Computed values

Formula	Space group	Method	Unscreened intraband plasma energy [eV]	Smallest eigenvalue of the unscreened plasma frequency tensor [eV]	Plasmonic figure of merit −ε′/ε″ at 633 nm	Solar absorptance of an opaque sample [%]	Visible light transmittance of a 10 nm film [%]	Hyperbolic window width [eV]
NiRhPt₂	I4/mmm	r2SCAN	5.60	4.59	0.64	25	14	0.00